At the PBEsol on HSE06 geometries level, an O vacancy with added 2 F (charge 0; 0.3 Å into the amorphous HfO2 from the interface; nearest its centre are F at 0.9 Å, F at 1.6 Å and In at 2.3 Å) in a stack of amorphous HfO2 on amorphous InGa3Zn2O8 (remark: atoms' shifts narrowly missed their lab check; one small model of the interface) shows an initial-state O 1s XPS shift produced by the defect at a single atomic site 4.5 Å from its center of 0.10 eV.